First-principles data

When HgAs₂O₆ in P3̄1m (temperature: 300, grain: 50, mass of: Hg, mass: 24.0) is calculated with Boltzmann equation in PET-MAD, on a structure that the potential relaxed and DFT didn't, with Hg's mass set to 24, the share of the lattice thermal conductivity that is tunnelling between modes at 300 K by the Boltzmann equation in a learned potential, with one element's mass changed is 2.72 %, the share of the heat-carrying phonons' scattering that is by four-phonon collisions at 300 K by the Boltzmann equation in a learned potential, with one element's mass changed is 4.2 %, the free path beyond which half of the heat is carried at 300 K by the Boltzmann equation in a learned potential, with one element's mass changed is 26.6 nm, the lattice thermal conductivity along a at 300 K by the Boltzmann equation in a learned potential, with one element's mass changed is 17.95 W/(m K), the lattice thermal conductivity along b at 300 K by the Boltzmann equation in a learned potential, with one element's mass changed is 17.95 W/(m K) and the lattice thermal conductivity along c at 300 K by the Boltzmann equation in a learned potential, with one element's mass changed is 5.50 W/(m K).